Simulation summary

At the rMS-RPBEl level, CdHgZn₂S₄ (I-4, #82) shows a m_h* (harmonic average over directions) of 0.312 m_0.

At the PBEsol+D3 level, a 2D slab of ordered SnS₁.₅Se₀.₅ (Cm, #8) (2 monolayers) shows a m_h* (harmonic average over directions) of 0.446 m_0.

According to rVV10, FeTaNbS₆ (P1, #1) (remark: doubtful) has a m_h* (harmonic average over directions) of 2.528 m_0.

At the r2SCAN+rVV10 level, PbAtI (Cm, #8) shows a m_h* (harmonic average over directions) of 0.698 m_0, a VRH shear modulus G of 6.92 GPa, a polycrystalline Young's modulus (Hill) of 17.93 GPa, an alloy formation enthalpy from the P63mc parent compounds PbAt₂ and PbI₂ of 0.381 meV/atom and a Poisson's ratio ν_H in the Hill approximation of 0.296.

At the r2SCAN meta-GGA level, Ni₂SnO₄ (Fd-3m, #227) shows a m_h* (harmonic average over directions) of 2.024 m_0, a VRH shear modulus G of 58.58 GPa, a polycrystalline Young's modulus (Hill) of 159.2 GPa, a stiffness matrix element C11 of 235.7 GPa, a stiffness matrix element C12 of 164.0 GPa and a stiffness matrix element C44 of 81.39 GPa.

According to DFT-LDA, CdZn₃S₃Se (Cm, #8) has a m_h* (harmonic average over directions) of 0.321 m_0.

According to HSE06+D3, a 2D slab of phosphonium bromide (PH₄Br) (P4/nmm, #129) (number of layers: 1) (remark: doubtful: two programs disagree under rVV10) has a m_h* (harmonic average over directions) of 1.579 m_0.

At the DFT (PBEsol) level, InAlPSb (Cc, #9) shows a m_h* (harmonic average over directions) of 0.150 m_0, a VRH shear modulus G of 30.82 GPa, a polycrystalline Young's modulus (Hill) of 79.10 GPa, a Poisson's ratio ν_H in the Hill approximation of 0.283 and a calculated Vickers hardness (empirical relation) of 4.653 GPa.

According to DFT (PBEsol), TlSe-type KInS2 (I4/mcm) has a m_h* (harmonic average over directions) of 0.977 m_0, a VRH shear modulus G of 15.34 GPa, a polycrystalline Young's modulus (Hill) of 38.55 GPa, a stiffness matrix element C11 of 47.85 GPa and a stiffness matrix element C12 of 10.88 GPa.

At the r2SCAN+rVV10 level, RbTiSe2 (C2/c) (remark: doubtful) shows a m_h* (harmonic average over directions) of 3.912 m_0.

According to r2SCAN meta-GGA, α-PbO2-type tin(IV) oxide (Pbcn, #60) (remark: doubtful) has a m_h* (harmonic average over directions) of 2.242 m_0.

At the r2SCAN meta-GGA level, NaTlCl₄ (I4₁/a, #88) (remark: doubtful) shows a m_h* (harmonic average over directions) of 3.093 m_0.